Computed values

HfAl3C3 (hafnium aluminum carbide) in P63/mmc, hexagonal; r²SCAN; lowest plasma energy Ep over electric-field directions 0.97 eV; middle principal plasma frequency normalised by the highest 1; solar absorption efficiency of a flat surface 55 %; light transmittance τv of a layer of thickness 200 nm under daylight illumination 11 %; Q_LSP (−ε′/ε″) at 555 nm 0.00; reflectance at 555 nm 21 %